Calculated properties

| Formula | Symmetry | Theory | Density [g/cm³] | Formation energy ΔE_cp relative to the most competing phases [meV per atom] | Cohesive energy (E_coh) [eV per atom] |
|---|---|---|---|---|---|
| LaNaO6Tc2 | #31 | r2SCAN+rVV10 | 6.37 | -36 | 5.92 |